Simulation summary

Crystal & Case & Theory & Remark & Shortest bond length Y-O [Å] & Longest bond length Y-O [Å] & Shortest bond length Y-O (to the adsorbate) [Å] & Longest bond length Y-O (to the adsorbate) [Å] \\
\hline
Y$_{2}$O$_{3}$(111) (bixbyite, fluorinated, bridging F at 3.1 nm⁻²) & surface Y atom (bonded to 5 O, and to 2 O of the adsorbate; 1.4 Å below the adsorbate-free surface's top heavy atom) beside reacted hexafluoroacetylacetone (enol) (split into C5HF6O2 (on Y) and H (on O)), areal coverage of 0.52 per square nanometer & r2SCAN+rVV10 & other products may be lower & 2.19 & 2.48 & 2.40 & 2.47 \\